Computed values

r2SCAN+rVV10 run on RbAgClF2 [I4/mcm] finished: V/N = 20 Å³/atom
PBEsol run on intermetallic CaPdZn4 [P-6m2] finished: calculated density = 6.71 g/cc, electronic density of states at the Fermi level N(EF) = 0.45 per eV per atom
r2SCAN run on BaMgAsH [P3m1] finished: static k value = 14
r2SCAN+rVV10 run on Ba3Hg3Si2O8 [C2/m] finished: formation energy per atom = -2.4 eV/atom
r2SCAN+rVV10 run on Zr3AuN [I4/mcm] finished: majority-minus-minority spin polarisation of the current = 0.0 %, rms electron velocity at the Fermi level = 2.82 10⁵ m/s, smallest principal plasma frequency = 2.61 eV, bulk resistivity times mean free path, ρ0λ = 19.4 10⁻¹⁶ Ω m², resistivity × electron MFP, best axis = 16.9 10⁻¹⁶ Ω m², product of bulk resistivity and mean free path along the least favourable axis = 21.0 10⁻¹⁶ Ω m²
r2SCAN run on Cs2TaSbO6 [P2_1/m] finished: V/N = 20 Å³/atom
r2SCAN run on intermetallic YAu6 [R-3] finished: calculated density = 16.09 g/cc, formation energy ΔEcp relative to the most competing phases = 26 meV/atom, cohesion energy = 3.94 eV/atom, electronic density of states at the Fermi level N(EF) = 0.31 per eV per atom
r2SCAN+rVV10 run on Be2P2Se6 [R-3] finished: formation energy per atom = -0.3 eV/atom